First-principles data

HSE06 run on Li2FeTiO4 (Cm) finished: calculated band gap = 1.37 eV
HSE06 run on Si2Se (No. 63) finished: calculated band gap = 0.57 eV